DFT results

Formula & Space group & System & Method & Theoretical energy gap [eV] \\
\hline
Nb3Ru4Cu & I4/mmm, No. 139 & - & HSE12 & 0.00 \\
TiMoSSe3 & P3m1, No. 156 & +1.6% biaxial strain in the (0001) plane, other dimensions held & HSE06+D3(BJ) & 0.00 \\